1. RuRh$_4$Al$_5$ (space group P4/m, tetragonal): BLYP near-Fermi-level density of states (DOS, window half-width ≈ 0.2 eV) 0.157 states/eV per atom
2. Pt$_2$Al$_3$ (space group P$\bar{3}$m1, trigonal): DFT (PBE) near-Fermi-level density of states (DOS, window half-width ≈ 0.2 eV) 0.174 states/eV per atom
3. CuInO$_2$ (copper indium oxide) (space group P$\bar{6}$m2, hexagonal), same cell size and shape as CuScO$_2$: DFT (PBEsol) near-Fermi-level density of states (DOS, window half-width ≈ 0.2 eV) 0.466 states/eV per atom, average band velocity magnitude at E$_F$ 2.551 10⁵ m/s, maximum local spin moment 0.000 μ_B
4. CrNbN$_2$ (space group R$\bar{3}$m, rhombohedral), at 10 GPa: DFT (PBE) near-Fermi-level density of states (DOS, window half-width ≈ 0.2 eV) 0.488 states/eV per atom, average band velocity magnitude at E$_F$ 5.099 10⁵ m/s, spin polarization near the Fermi level -5.14 %, maximum local spin moment 1.955 μ_B
5. FePtNi2 (space group Cmmm): revPBE near-Fermi-level density of states (DOS, window half-width ≈ 0.2 eV) 1.001 states/eV per atom, average band velocity magnitude at E$_F$ 2.885 10⁵ m/s, spin polarization near the Fermi level -61.28 %, maximum local spin moment 2.962 μ_B
6. SnSi$_2$C$_3$ (space group P3m1, trigonal): vdW-DF2 near-Fermi-level density of states (DOS, window half-width ≈ 0.2 eV) 0.149 states/eV per atom
7. PrNi$_2$Sb$_2$ (space group I4/mmm, tetragonal): DFT (PBE) (remark: not the ground state) near-Fermi-level density of states (DOS, window half-width ≈ 0.2 eV) 1.914 states/eV per atom, spin polarization near the Fermi level 75.70 %, maximum local spin moment 2.226 μ_B
8. AuZnP$_3$ (space group C2/m, monoclinic): DFT-LDA near-Fermi-level density of states (DOS, window half-width ≈ 0.2 eV) 0.245 states/eV per atom
9. TiSnSe$_2$Te$_2$ (space group Pm, monoclinic): PBE+D3(BJ) (remark: doubtful) near-Fermi-level density of states (DOS, window half-width ≈ 0.2 eV) 0.349 states/eV per atom
10. CuZnS2 (space group P-4m2), +1% biaxial strain in the (110) plane: DFT (PBE) near-Fermi-level density of states (DOS, window half-width ≈ 0.2 eV) 0.666 states/eV per atom, average band velocity magnitude at E$_F$ 3.219 10⁵ m/s, strain energy 0.627 meV per atom, average in-plane stress (σ$_{xx}$ + σ$_{yy}$)/2 (tensile > 0) 0.645 GPa
11. Ga$_2$InN$_3$ (space group P$\bar{3}$m1, trigonal), same cell size and shape as Sc$_2$InN$_3$: DFT (PBEsol) (remark: doubtful) near-Fermi-level density of states (DOS, window half-width ≈ 0.2 eV) 0.061 states/eV per atom
12. Ti$_2$CoAl$_3$ (space group P4mm, tetragonal), at 5 GPa: WC near-Fermi-level density of states (DOS, window half-width ≈ 0.2 eV) 0.775 states/eV per atom
13. BiTe (bismuth monotelluride) (space group Fm$\bar{3}$m, cubic), under biaxial strain of +1% in the (110) plane: TPSS near-Fermi-level density of states (DOS, window half-width ≈ 0.2 eV) 0.837 states/eV per atom
14. HAsTe$_3$ (space group R$\bar{3}$, rhombohedral): PBE+D4 near-Fermi-level density of states (DOS, window half-width ≈ 0.2 eV) 0.460 states/eV per atom
15. Ga$_2$NP (space group R3m, rhombohedral): DFT-LDA near-Fermi-level density of states (DOS, window half-width ≈ 0.2 eV) 0.081 states/eV per atom
16. WCo (space group R$\bar{3}$m, rhombohedral): DFT (PBEsol) near-Fermi-level density of states (DOS, window half-width ≈ 0.2 eV) 1.084 states/eV per atom, average band velocity magnitude at E$_F$ 4.275 10⁵ m/s, spin polarization near the Fermi level -10.80 %, maximum local spin moment 0.511 μ_B
17. antiperovskite Sc$_3$BPb, applied [110]–[001] shear of +1.5%: PW91 near-Fermi-level density of states (DOS, window half-width ≈ 0.2 eV) 0.272 states/eV per atom
18. ZnSbBiO (space group P4/nmm), at 3 GPa: optB88-vdW near-Fermi-level density of states (DOS, window half-width ≈ 0.2 eV) 0.290 states/eV per atom
19. rock-salt vanadium nitride: SCAN near-Fermi-level density of states (DOS, window half-width ≈ 0.2 eV) 0.796 states/eV per atom, average band velocity magnitude at E$_F$ 4.474 10⁵ m/s
20. TiCoPtAl (space group P4mm, tetragonal), same cell size and shape as TiRuPtAl: DFT (PBEsol) near-Fermi-level density of states (DOS, window half-width ≈ 0.2 eV) 0.887 states/eV per atom, average band velocity magnitude at E$_F$ 2.618 10⁵ m/s, spin polarization near the Fermi level 2.84 %, maximum local spin moment 0.697 μ_B, free-carrier plasma energy averaged over all directions 3.820 eV, ω$_p$ (basal plane) 4.233 eV
21. MoReTe$_4$ (space group P$\bar{6}$m2, hexagonal): rev-vdW-DF2 near-Fermi-level density of states (DOS, window half-width ≈ 0.2 eV) 0.616 states/eV per atom, spin polarization near the Fermi level 16.41 %, maximum local spin moment 0.374 μ_B
22. ZnRuP$_2$ (space group R3m, rhombohedral): DFT (PBE) near-Fermi-level density of states (DOS, window half-width ≈ 0.2 eV) 0.702 states/eV per atom, average band velocity magnitude at E$_F$ 3.840 10⁵ m/s
23. PtPd$_2$NiSi$_4$ (space group Pm, monoclinic), under biaxial strain of +2% in the (010) plane: BLYP near-Fermi-level density of states (DOS, window half-width ≈ 0.2 eV) 0.290 states/eV per atom
24. B2 AuZn (space group Pm$\bar{3}$m, cubic): DFT (PBEsol) near-Fermi-level density of states (DOS, window half-width ≈ 0.2 eV) 0.237 states/eV per atom, average band velocity magnitude at E$_F$ 14.55 10⁵ m/s, free-carrier plasma energy averaged over all directions 9.497 eV, bulk resistivity × MFP, directional mean 8.155 10⁻¹⁶ Ω m²
25. TaMoN$_2$ (space group P6$_3$/mmc, hexagonal), under biaxial strain of +1.5% in the (10$\bar{1}$0) plane: DFT (r2SCAN) near-Fermi-level density of states (DOS, window half-width ≈ 0.2 eV) 0.255 states/eV per atom, strain energy 11.60 meV per atom, average in-plane stress (σ$_{xx}$ + σ$_{yy}$)/2 (tensile > 0) 11.73 GPa
26. Ba2FeNbO6 (space group P4/mmm): WC (remark: not the ground state) near-Fermi-level density of states (DOS, window half-width ≈ 0.2 eV) 0.260 states/eV per atom, spin polarization near the Fermi level -44.62 %, maximum local spin moment 3.420 μ_B
27. NiSbTe$_4$ (space group P2/m, monoclinic), under biaxial strain of -0.8% in the (010) plane: LDA (VWN) near-Fermi-level density of states (DOS, window half-width ≈ 0.2 eV) 0.596 states/eV per atom
28. LuRu$_3$B$_2$ (space group P6/mmm, hexagonal), under biaxial strain of -1.5% in the (0001) plane: WC near-Fermi-level density of states (DOS, window half-width ≈ 0.2 eV) 0.607 states/eV per atom
29. Ta$_2$VC$_3$ (space group I4/mmm, tetragonal), under biaxial strain of +1.5% in the (001) plane: DFT (PBE) near-Fermi-level density of states (DOS, window half-width ≈ 0.2 eV) 0.438 states/eV per atom, strain energy 11.34 meV per atom, average in-plane stress (σ$_{xx}$ + σ$_{yy}$)/2 (tensile > 0) 10.81 GPa
30. CGeSi4 (space group Imm2): GFN1-xTB (tight binding) near-Fermi-level density of states (DOS, window half-width ≈ 0.2 eV) 0.040 states/eV per atom
31. GaAl (space group R-3m): DFT (PBEsol) near-Fermi-level density of states (DOS, window half-width ≈ 0.2 eV) 0.405 states/eV per atom, average band velocity magnitude at E$_F$ 14.12 10⁵ m/s
32. BAlAs$_2$ (space group P$\bar{3}$m1, trigonal): r2SCAN+D3(BJ) near-Fermi-level density of states (DOS, window half-width ≈ 0.2 eV) 0.332 states/eV per atom, average band velocity magnitude at E$_F$ 9.358 10⁵ m/s